Simulation summary

We ran DFT (PBEsol) on Rb2SiAsP (Ima2) (at the lattice parameters of K2SiAsP) and found that its m_e* is 0.66 mₑ.
When InBiTa2O8 (I-4) is calculated with HSE06 hybrid DFT (remark: doubtful), the m_e* is 0.99 mₑ.
We ran r2SCAN meta-GGA on BaCrO4 (I41/a) (at 5 gigapascals) and found that its m_e* is 3.50 mₑ.
When ZnGa2S4 (P-3m1) (at 8 gigapascals) is calculated with r2SCAN+D3(BJ), the m_e* is 0.44 mₑ.
We ran DFT (PBEsol) on CaGeF6 (P-31c) and found that its m_e* is 0.72 mₑ.
When KLiWO4 (I-4) is calculated with r2SCAN meta-GGA, the m_e* is 0.92 mₑ.
We ran DFT (PBEsol) on GdNbO4 (C2/c) (+1% uniaxial strain along [010]) (remark: doubtful) and found that its m_e* is 3.20 mₑ.
When NaHCl2 (Pnnm) (+1.5% strain applied along the [010] axis) is calculated with TASK (remark: doubtful), the m_e* is 2.00 mₑ.